DFT results

r2SCAN meta-GGA run on La2RhGe6 (P-3m1) finished: cell volume per atom = 20.1 Å³/atom